NiMnF4 (space group No. 109) was studied in r2SCAN+U, where its calculated density equals 4.33 g/cc and its energy above the lowest-energy combination of other phases equals 7 meV/atom.

BaNi2Al (space group No. 62) was studied in r²SCAN, where its volume equals 19.9 Å3/atom.

YTiN (space group No. 35) was studied in r²SCAN, where its maximum on-site magnetic moment equals 0.44 μ_B, its Js equals 0.02 T, its abs(P(EF)) equals 4 % and its E(lowest non-FM order) − E(FM) equals -110 meV per magnetic atom.

Within GGA-PBEsol, the (101) surface of FeNi2Ge3 (space group Pnma) is found to have a surface energy σ of 1.70 J/m^2.

TiTaO3 (space group No. 31) was studied in r2SCAN+U, where its volume equals 11.3 Å3/atom.

NaCaCoF6 (space group No. 150) was studied in r2SCAN+U (remark: the magnetic order is undecided), where its magnetization M equals 0.15 μ_B/atom.

Within r²SCAN, Ti4MnAl3 (space group No. 123) is found to have a calculated density of 4.20 g/cc, an energy above the lowest-energy combination of other phases of 46 meV/atom, a cohesive energy of the solid of 4.45 eV per atom and a DOS at the Fermi level of 0.58 per eV per atom.

CaMgRh2O5 (space group No. 63) was studied in r²SCAN, where its formation enthalpy equals -1.89 eV per atom.